According to GGA-PBEsol, the Ag<sub>2</sub>LaLiP<sub>2</sub>(10-10) surface in P-3m1, trigonal (11.1 Å film) has an average nearest-neighbour interatomic distance of 2.568 Å, a z<sub>max</sub> − z<sub>min</sub> of the slab's atomic positions of 9.667 Å and a shortest interatomic distance d<sub>min</sub> of 2.407 Å. According to r²SCAN, the (110) surface of Sc2ZrCo3 in P4/mmm (8.8 Å film) has an average nearest-neighbour interatomic distance of 2.638 Å, a z<sub>max</sub> − z<sub>min</sub> of the slab's atomic positions of 6.749 Å and a shortest interatomic distance d<sub>min</sub> of 2.576 Å.